When InAl3O6 [R3] (+0.75% biaxial strain in the (10-10) plane) is calculated with LDA, the calculated smallest direct gap is 3.583 eV.